DFT results

a-Ga-Zn-O (cation ratio Ga:Zn = 2:1), O atom (neighbours Ga at 1.83 Å (which has 4 O), Ga at 1.87 Å (4 O), Zn at 1.97 Å (4 O); 2.84 Å from the defect) at an O vacancy holding one H (charge +1; as H on metal; the missing O was bonded to 3 Ga; nearest metals Ga at 1.8 Å, Ga at 1.9 Å, Ga at 2.9 Å, Ga at 3.5 Å and Zn at 3.5 Å)
functional: LAK on r2SCAN geometries
remark: such values missed their lab check; a learned potential made the glass; the sign means little, as η is near 1
C_Q(¹⁷O): 5.30 MHz
ηQ: 0.95

a-In-Ga-O (cation ratio In:Ga = 1:5), O atom (bonded to 1 In and 2 Ga; 3.76 Å from the defect) at an O vacancy (charge +2; the missing O was bonded to 3 Ga; nearest metals Ga at 2.1 Å, Ga at 2.3 Å, Ga at 2.7 Å, Ga at 2.7 Å and Ga at 3.8 Å)
functional: DFT (r2SCAN)
remark: such values missed their lab check; a learned potential made the glass; the sign means little, as η is near 1
C_Q(¹⁷O): 3.47 MHz
ηQ: 0.95

a-Ga-Zn-O (cation ratio Ga:Zn = 5:1), O atom (bonded to 3 Ga at 1.84 to 1.93 Å) (the lower in coupling of 2 such), no defects, quench #3
functional: HSE06 on r2SCAN geometries
remark: such values missed their lab check; a learned potential made the glass
C_Q(¹⁷O): 6.11 MHz